Simulation summary

compound & system & method & remark & result \\
\hline
one Pb atom on free-standing graphene with a six-atom hole (one ring) whose 6 rim atoms each carry one F & - & r2SCAN+rVV10 & not checked against measurements; a trap on the path costs more to leave & penetration barrier through the sheet from the landing site 0.76 eV \\
reaction Rh(cod)(Cp)* → Rh(Cp)* + cod* on Rh(211) & cod: 1,5-cyclooctadiene & harmonic transition-state theory on r2SCAN+rVV10//rev-vdW-DF2 & the same calculation in rev-vdW-DF2 missed its lab check on barriers; an adsorbate's ring lies on the surface, and has nearly left its metal; DFT didn't follow the whole path; the slab's lower magnetic state isn't used & 200 °C forward rate constant, log10(k/s⁻¹) 8.5; 300 °C forward rate constant, log10(k/s⁻¹) 9.3; 400 °C forward rate constant, log10(k/s⁻¹) 9.9; log10 kb (s⁻¹ per site, unit coverages) at 300 °C -5.0 \\